First-principles data

rev-vdW-DF2 run on Sr₃CaBa₂F₆ in C2/m (remark: doubtful: it includes the strain energy of another functional's geometry) finished: energy of mixing from BaSrF2 and CaSrF2 in the R-3m structure = 4.151 meV/atom